Within ωB97M-V//r2SCAN+rVV10, a neutral Bi atom on P's site in clean InP(110) (1.47 nm² cell) (remark: r2SCAN+rVV10 missed its lab check) is found to have a segregation energy from the sixth atomic layer to the top atomic layer, negative if favourable of -1.05 eV, a subsurface segregation energy from layer 6 to layer 2, negative if favored of -0.11 eV, an energy change on moving the atom from the sixth layer to the third layer of -0.17 eV and a ΔE_seg (L6 → L4), <0 favourable of -0.02 eV.
Within rev-vdW-DF2//r2SCAN+rVV10, a neutral S atom on As's site in clean (110) surface of AlAs (1.36 nm² cell) (remark: r2SCAN+rVV10 missed its lab check; may include the trapping of the dopant's carrier) is found to have a segregation energy from the sixth atomic layer to the top atomic layer, negative if favourable of -0.65 eV, a subsurface segregation energy from layer 6 to layer 2, negative if favored of -0.12 eV, an energy change on moving the atom from the sixth layer to the third layer of -0.27 eV and a ΔE_seg (L6 → L4), <0 favourable of -0.22 eV.